DFT results

[HSEsol] Ag2CdGeSe3Te (#8), biaxially strained by -0.8% in the (010) plane: volume per atom = 26.6 Å^3/atom